DFT results

Ti$_6$RhSb$_2$ [No. 189]; r2SCAN; bulk modulus: 133 GPa
Rh$_2$CrGa [No. 225]; r2SCAN with spin–orbit coupling; magnetic anisotropy constant: 0.21 MJ/m³; magnetic anisotropy energy: 0.072 meV per magnetic atom